crystal & space group & functional & ε1 at 633 nm & imaginary part of the relative permittivity at 633 nm \\
\hline
Co3Ga & Immm & DFT (r2SCAN) & -6.6 & 15 \\
Sr6Pd5 & Immm & DFT (r2SCAN) & -6.2 & 13 \\
Ir8PdZnB6 & No. 47 & DFT (r2SCAN) & 2.1 & 16 \\
BaRhBiSb & Cmcm & r2SCAN+rVV10 & 1.3 & 16 \\
Mg2Rh3Sn & No. 164 & DFT (r2SCAN) & -2.2 & 18 \\
Dy4BIBr4 & No. 12 & r2SCAN+rVV10 & 6.5 & 3.7 \\
Ni2Ru4Pt3 & No. 12 & DFT (r2SCAN) & -31 & 42 \\
MgAu3Sn & Pmmn & DFT (r2SCAN) & -23 & 17 \\
ScHfIrZn & No. 216 & DFT (r2SCAN) & -0.59 & 12 \\
La2RuIn8 & No. 123 & DFT (r2SCAN) & -8.4 & 23 \\
Hf2Pd3In & No. 65 & DFT (r2SCAN) & -3.5 & 12 \\
Zn2Ga & Fd-3m & DFT (r2SCAN) & -46 & 19 \\
La2Co3Si & No. 166 & DFT (r2SCAN) & 2.3 & 27 \\
α-ThSi2-type americium disilicide & - & DFT (r2SCAN) & 1.1 & 22 \\
indium(I) selenide (In2Se) & No. 194 & r2SCAN+rVV10 & 4.8 & 29 \\
Mo2IrB2 & No. 127 & DFT (r2SCAN) & 9.5 & 28 \\
Heusler LaAu2In & Fm-3m & DFT (r2SCAN) & -11 & 8.1 \\
MgPd9Zn2 & No. 123 & DFT (r2SCAN) & -7.2 & 17 \\
YRuGa4 & Pmma & DFT (r2SCAN) & 5.0 & 22 \\
La5PTe5 & No. 12 & r2SCAN+rVV10 & 7.9 & 2.0 \\
In4GaBi2 & No. 65 & r2SCAN+rVV10 & -25 & 21 \\
Hf2NiZn3 & Pmm2 & DFT (r2SCAN) & -1.2 & 16 \\
Ba2MgAu3Al4 & No. 115 & DFT (r2SCAN) & -5.6 & 15 \\
NdPdGa & Pnma & DFT (r2SCAN) & -5.0 & 15 \\
Y4NbN5 & No. 79 & DFT (r2SCAN) & 1.1 & 2.3 \\
Sc2NiSi3 & No. 69 & DFT (r2SCAN) & 3.0 & 20 \\
AgIn5Ga4 & No. 123 & DFT (r2SCAN) & -46 & 19 \\
Hf5Ge4 & No. 193 & DFT (r2SCAN) & 7.3 & 22 \\
Nb3W2Mo2 & No. 2 & DFT (r2SCAN) & -4.7 & 25 \\
Ti3TaC & C2/m & DFT (r2SCAN) & 1.7 & 19 \\
Zr8Pd3Ag & No. 123 & DFT (r2SCAN) & -5.8 & 29 \\
Sc2MgAu & No. 123 & DFT (r2SCAN) & -3.0 & 15 \\